DFT results

With Stillinger-Weber (force field), we obtain for monoclinic ordered Cd₀.₂₅Zn₀.₇₅Se₀.₇₅Te₀.₂₅ (Cm) a lowest optical phonon at the zone centre (negative if imaginary) of 69.60 cm⁻¹.